First-principles data

monoclinic HfO2 (P21/c), interstitial N, net spin 0 μB at charge +1 and 1 μB at charge 0, in a metastable form at charge +1; DFT-r2SCAN (remark: a lower electronic state was found; from an extrapolated curve; such values missed their lab check); Franck–Condon energy E$_{FC}$ in final charge state 0, from the ground-state geometry of initial charge state +1 4.42 eV